We ran PBEsol on La,Mo-codoped polar orthorhombic HfO2 (Pca2₁) with 12.5% La and 6.25% Mo on the cation sites (zero stress, one Hf26La4Mo2O64 special quasirandom structure (SQS)) (remark: not checked against measurements) and found that its average high-frequency dielectric constant ε_∞ is 5.34.
When aluminum- and scandium-doped Pca2_1 HfO2 with the two dopants on 3.12% and 3.12% of the cation sites respectively and 1.56% of the O sites vacant for charge compensation (zero stress, one Hf30AlScO63 special quasirandom structure (SQS)) is calculated with PBEsol (remark: not checked against measurements), the average high-frequency dielectric constant ε_∞ is 5.07.
When Y,W-codoped polar orthorhombic HfO2 (Pca2₁) with 6.25% Y and 3.12% W on the cation sites (zero stress, one Hf29Y2WO64 special quasirandom structure (SQS)) is calculated with r²SCAN (remark: not checked against measurements), the average high-frequency dielectric constant ε_∞ is 4.74.
When monoclinic (P21/c) ZrO2 with Ge on 3.12% of the cation sites and Sn on 3.12% of the cation sites (stress-free, one quasi-random Zr30GeSnO64 cell) is calculated with HSE06 (remark: not checked against measurements), the average high-frequency dielectric constant ε_∞ is 4.48.
When scandium and tungsten co-doped tetragonal-phase ZrO2 (P42/nmc), at 12.5% and 6.25% of cation sites, respectively (zero stress, one Zr26Sc4W2O64 special quasirandom structure (SQS)) is calculated with r2SCAN+rVV10 (remark: not checked against measurements), the average high-frequency dielectric constant ε_∞ is 5.11.
We ran LDA on V,N-codoped t-HfO2 (P42/nmc) with 12.5% V on the cation sublattice and 6.25% N on the anion sublattice (zero stress, one Hf28V4O60N4 special quasirandom structure (SQS)) (remark: not checked against measurements; the tetragonal cell is distorted, and is tetragonal only on average) and found that its average high-frequency dielectric constant ε_∞ is 5.72.
When tetragonal (P42/nmc) Hf0.25Zr0.75O2 with Ga on 6.25% of the cation sites and compensating vacancies on 1.56% of the O sites (stress-free, one quasi-random Zr23Hf7Ga2O63 cell) is calculated with r²SCAN (remark: not checked against measurements), the average high-frequency dielectric constant ε_∞ is 4.92.
We ran r2SCAN+rVV10 on charge-compensated Mg-doped tetragonal Hf0.25Zr0.75O2 (P42/nmc) with Mg on 3.12% of cation sites and vacancies on 1.56% of O sites (zero stress, one Zr24Hf7MgO63 special quasirandom structure (SQS)) (remark: not checked against measurements) and found that its average high-frequency dielectric constant ε_∞ is 4.96.
We ran HSE06 on monoclinic P21/c HfO2 with 18.8% cation-site Pr doping and 4.69% of O sites vacant for charge compensation (zero stress, one Hf26Pr6O61 special quasirandom structure (SQS)) (remark: not checked against measurements) and found that its average high-frequency dielectric constant ε_∞ is 4.15.
When tetragonal (P42/nmc) Hf0.5Zr0.5O2 with Tm on 12.5% of the cation sites and compensating vacancies on 3.12% of the O sites (stress-free, one quasi-random Hf14Zr14Tm4O62 cell) is calculated with r2SCAN+rVV10 (remark: not checked against measurements; the tetragonal cell is distorted, and is tetragonal only on average), the average high-frequency dielectric constant ε_∞ is 4.81.
When Sr,W-codoped polar orthorhombic Hf0.5Zr0.5O2 (Pca2₁) with 3.12% Sr and 3.12% W on the cation sites (zero stress, one Hf15Zr15SrWO64 special quasirandom structure (SQS)) is calculated with PBEsol (remark: not checked against measurements), the average high-frequency dielectric constant ε_∞ is 5.37.
We ran r²SCAN on dual cation-doped m-Hf0.5Zr0.5O2 (P21/c) with Gd on 12.5% and Si on 6.25% of cation sites and charge-compensating vacancies on 3.12% of O sites (zero stress, one Hf13Zr13Gd4Si2O62 special quasirandom structure (SQS)) (remark: not checked against measurements) and found that its average high-frequency dielectric constant ε_∞ is 4.45.
We ran HSE06 on vacancy-compensated La-doped Pca2₁ Hf0.25Zr0.75O2, La on 6.25% of cation sites and vacancies on 1.56% of O sites (zero stress, one Zr23Hf7La2O63 special quasirandom structure (SQS)) (remark: not checked against measurements) and found that its average high-frequency dielectric constant ε_∞ is 4.58.
When tetragonal (P42/nmc) Hf0.5Zr0.5O2 with Al on 6.25% of the cation sites, Ti on 3.12% of the cation sites and compensating vacancies on 1.56% of the O sites (stress-free, one quasi-random Zr15Hf14Al2TiO63 cell) is calculated with PBEsol (remark: not checked against measurements; the tetragonal cell is distorted, and is tetragonal only on average), the average high-frequency dielectric constant ε_∞ is 5.24.
We ran LDA on polar orthorhombic (Pca21) Hf0.75Zr0.25O2 with Ca on 3.12% of the cation sites and compensating vacancies on 1.56% of the O sites (stress-free, one quasi-random Hf23Zr8CaO63 cell) (remark: not checked against measurements) and found that its average high-frequency dielectric constant ε_∞ is 5.18.
We ran r2SCAN+rVV10 on C-doped Pca2₁ Hf0.5Zr0.5O2 with C substituting on 1.56% of the anion sublattice and compensating O vacancies on 1.56% of O sites (zero stress, one Hf16Zr16CO62 special quasirandom structure (SQS)) (remark: not checked against measurements) and found that its average high-frequency dielectric constant ε_∞ is 5.03.
When Sr,W-codoped polar orthorhombic Hf0.5Zr0.5O2 (Pca2₁) with 6.25% Sr and 6.25% W on the cation sites (zero stress, one Hf14Zr14Sr2W2O64 special quasirandom structure (SQS)) is calculated with r²SCAN (remark: not checked against measurements), the average high-frequency dielectric constant ε_∞ is 4.93.
We ran r2SCAN+rVV10 on dual cation-doped m-Hf0.5Zr0.5O2 (P21/c) with La on 6.25% and Y on 6.25% of cation sites and charge-compensating vacancies on 3.12% of O sites (zero stress, one Hf14Zr14La2Y2O62 special quasirandom structure (SQS)) (remark: not checked against measurements) and found that its average high-frequency dielectric constant ε_∞ is 4.65.
When vacancy-compensated K-doped Pca2₁ HfO2, K on 6.25% of cation sites and vacancies on 4.69% of O sites (zero stress, one Hf30K2O61 special quasirandom structure (SQS)) is calculated with r²SCAN (remark: not checked against measurements; the polar phase is strongly distorted), the average high-frequency dielectric constant ε_∞ is 4.56.
When monoclinic P21/c Hf0.25Zr0.75O2 with 6.25% cation-site Sr doping and 3.12% of O sites vacant for charge compensation (zero stress, one Zr23Hf7Sr2O62 special quasirandom structure (SQS)) is calculated with r2SCAN+rVV10 (remark: not checked against measurements), the average high-frequency dielectric constant ε_∞ is 4.71.
When P21/c Hf0.25Zr0.75O2 with 6.25% of the cations replaced by Si (zero stress, one Zr23Hf7Si2O64 special quasirandom structure (SQS)) is calculated with HSE06 (remark: not checked against measurements), the average high-frequency dielectric constant ε_∞ is 4.36.
When charge-compensated Na-doped tetragonal HfO2 (P42/nmc) with Na on 6.25% of cation sites and vacancies on 4.69% of O sites (zero stress, one Hf30Na2O61 special quasirandom structure (SQS)) is calculated with HSE06 (remark: not checked against measurements; the tetragonal cell is distorted, and is tetragonal only on average), the average high-frequency dielectric constant ε_∞ is 4.26.
When monoclinic P21/c Hf0.5Zr0.5O2 with 6.25% cation-site Li doping and 4.69% of O sites vacant for charge compensation (zero stress, one Hf15Zr15Li2O61 special quasirandom structure (SQS)) is calculated with LDA (remark: not checked against measurements), the average high-frequency dielectric constant ε_∞ is 4.93.
When vacancy-compensated Mg-doped Pca2₁ Hf0.75Zr0.25O2, Mg on 6.25% of cation sites and vacancies on 3.12% of O sites (zero stress, one Hf23Zr7Mg2O62 special quasirandom structure (SQS)) is calculated with LDA (remark: not checked against measurements), the average high-frequency dielectric constant ε_∞ is 5.08.
When magnesium and molybdenum co-doped tetragonal-phase HfO2 (P42/nmc), at 3.12% and 3.12% of cation sites, respectively (zero stress, one Hf30MgMoO64 special quasirandom structure (SQS)) is calculated with HSE06 (remark: not checked against measurements; the tetragonal cell is distorted, and is tetragonal only on average; the cell is held, and may deform if free), the average high-frequency dielectric constant ε_∞ is 4.45.
We ran r²SCAN on scandium and tungsten co-doped tetragonal-phase HfO2 (P42/nmc), at 12.5% and 6.25% of cation sites, respectively (zero stress, one Hf26Sc4W2O64 special quasirandom structure (SQS)) (remark: not checked against measurements; the tetragonal cell is distorted, and is tetragonal only on average) and found that its average high-frequency dielectric constant ε_∞ is 4.80.
We ran r2SCAN+rVV10 on tetragonal (P42/nmc) Hf0.75Zr0.25O2 with Al on 6.25% of the cation sites and compensating vacancies on 1.56% of the O sites (stress-free, one quasi-random Hf23Zr7Al2O63 cell) (remark: not checked against measurements; the tetragonal cell is distorted, and is tetragonal only on average; the cell is held, and may deform if free) and found that its average high-frequency dielectric constant ε_∞ is 4.71.
When barium and tantalum co-doped tetragonal-phase Hf0.5Zr0.5O2 (P42/nmc), at 3.12% and 6.25% of cation sites, respectively (zero stress, one Zr15Hf14Ta2BaO64 special quasirandom structure (SQS)) is calculated with PBEsol (remark: not checked against measurements; the tetragonal cell is distorted, and is tetragonal only on average), the average high-frequency dielectric constant ε_∞ is 5.34.
When polar orthorhombic (Pca21) Hf0.5Zr0.5O2 with Pr on 6.25% of the cation sites and compensating vacancies on 1.56% of the O sites (stress-free, one quasi-random Hf15Zr15Pr2O63 cell) is calculated with HSE06 (remark: not checked against measurements), the average high-frequency dielectric constant ε_∞ is 4.51.
When charge-compensated Ga-doped tetragonal Hf0.75Zr0.25O2 (P42/nmc) with Ga on 12.5% of cation sites and vacancies on 3.12% of O sites (zero stress, one Hf21Zr7Ga4O62 special quasirandom structure (SQS)) is calculated with LDA (remark: not checked against measurements; the tetragonal cell is distorted, and is tetragonal only on average), the average high-frequency dielectric constant ε_∞ is 5.14.
When Al,H-codoped t-HfO2 (P42/nmc) with 6.25% Al on the cation sublattice and 3.12% H on the anion sublattice (zero stress, one Hf30Al2O62H2 special quasirandom structure (SQS)) is calculated with PBEsol (remark: not checked against measurements; the tetragonal cell is distorted, and is tetragonal only on average; the cell is held, and may deform if free), the average high-frequency dielectric constant ε_∞ is 5.08.
When monoclinic Hf0.5Zr0.5O2 (P21/c) alloyed with Ba and W at 6.25% and 6.25% of the metal sites, respectively (zero stress, one Hf14Zr14Ba2W2O64 special quasirandom structure (SQS)) is calculated with PBEsol (remark: not checked against measurements), the average high-frequency dielectric constant ε_∞ is 5.19.